- Ca2SSe [I-42d]: PBEsol volume per atom 32 A^3/atom